tetragonal Sc5GaTe4 in No. 87, neutral Te-site vacancy, supercell size: 30 atoms, reference: pure elements by DFT-r2SCAN → ΔEf 3.93 eV
monoclinic Ta2VO6 in No. 12 by TPSSh → calculated largest Eg near the Fermi energy 1.717 eV, calculated occupied-unoccupied gap 1.717 eV, largest atomic spin magnetic moment 2.641 Bohr magnetons
MnAs2F12, neutral F-site vacancy (site 2 of 6) in a sheet, supercell of 45 atoms by LDA+U (remark: doubtful) → CBM depth below vacuum 7.85 eV
orthorhombic WTiMo2S8 in No. 44, neutral W-on-Mo antisite, supercell of 24 atoms by r2SCAN+D3(BJ) → mean radial displacement of the defect's first coordination shell (positive outward) -0.003 angstrom, maximum host-atom displacement 0.006 angstrom
tetragonal Zr4MoIn3 in No. 123, neutral Mo-on-Zr antisite (12-fold site), supercell size: 32 atoms, reference: pure elements by DFT-r2SCAN → ΔEf 2.11 eV
(110)-oriented tetragonal MgSnN2 surface in No. 122, film 5.1 angstroms in thickness by DFT-HSE06 → CBM depth below vacuum 3.94 eV
InGaAl2NP3 in Cm by DFT-r2SCAN → mass density 3.731 g cm⁻³, mean nearest-neighbour (NN) spacing 2.247 angstrom, length of lattice vector a 25.68 angstrom, b-axis length 3.775 angstrom, lattice parameter c 6.561 angstrom, interaxial angle β in the conventional cell 104.7 °
orthorhombic BaHfSe3 in No. 63 by r2SCAN+SOC (remark: doubtful: it includes the strain energy of another functional's geometry) → E_f -1.84 eV atom⁻¹
LaTi2Rh2 in I4/mmm, (100) surface, 4.3 Å film by r2SCAN+D3(BJ)-ATM+SOC (remark: doubtful) → density of states within about 0.2 eV of the Fermi energy 1.315 states/eV per atom
(10-10)-oriented trigonal PdAuIn2 surface in No. 164, film 10.9 angstroms in thickness by DFT-r2SCAN → mean nearest-neighbour (NN) spacing 2.709 angstrom, height difference between the highest and lowest nuclei in the film 9.244 angstrom, minimum nearest-neighbour distance 2.665 angstrom
(11-20)-oriented rhombohedral Ba2Pd6CuP surface in No. 166, film 10.2 angstroms in thickness by DFT-r2SCAN → density of states within about 0.2 eV of the Fermi energy 0.396 states/eV per atom
orthorhombic AgCuNiSn in No. 40, Pd substitutional on Cu, 1/8 substitution by DFT-PBEsol → density of states within about 0.4 eV of the Fermi energy 0.434 states/eV per atom
In2Ga6N7As in P3m1, neutral N vacancy (site 4 of 7), 48-atom cell by DFT-HSE06 (remark: doubtful) → total spin moment per cell 0.500 Bohr magnetons, largest atomic spin magnetic moment 0.053 Bohr magnetons
(100)-oriented orthorhombic Cu2SnTe3 surface in No. 44, film 4.3 angstroms in thickness by DFT-r2SCAN → CBM depth below vacuum 4.20 eV
orthorhombic Hf4PdCu in No. 65 by DFT-r2SCAN → length of lattice vector a 4.497 angstrom, b-axis length 11.28 angstrom, lattice parameter c 4.489 angstrom
rhombohedral FrRhF6 in No. 148, O substitutional on F, 1/18 substitution by DFT-PBEsol → substitution energy E_sub 2.02 eV
(10-10)-oriented hexagonal Sc3PdAl3Si2 surface in No. 189, film 17.1 angstroms in thickness by DFT-HSE06 → calculated band-gap energy 0.00 eV
MnZnCr4S8 in I-4m2, Ti substituting for Cr, 1 in 8 by DFT-PBEsol → total spin moment per cell 10 Bohr magnetons, largest atomic spin magnetic moment 3.707 Bohr magnetons
orthorhombic ZrTiV4N2 in No. 74 by DFT-r2SCAN → calculated band-gap energy 0.00 eV
tetragonal Cs2SCl4Br2 in No. 139 by TASK → hole eff. mass (directional harmonic avg.) 2.236 m_e
tetragonal PtIn5 in No. 140 by PET-OMat-S (machine-learned potential) → GH 20.03 GPa, Young's modulus (Voigt–Reuss–Hill average) 53.32 GPa, C11 83.51 GPa, C12 27.21 GPa, C13 40.73 GPa, C33 93.03 GPa
tetragonal Mg2Co2Si in No. 127 by DFT (LDA) (remark: doubtful: it includes the strain energy of another functional's geometry) → E_f -0.30 eV atom⁻¹
(11-20)-oriented trigonal LiCaGaF6 surface in No. 149, film 10.2 angstroms in thickness by DFT-r2SCAN → calculated band-gap energy 6.17 eV
(010)-oriented monoclinic AgBi2S3F surface in No. 11, film 3.9 angstroms in thickness by DFT-r2SCAN → E_surf 0.28 J m⁻²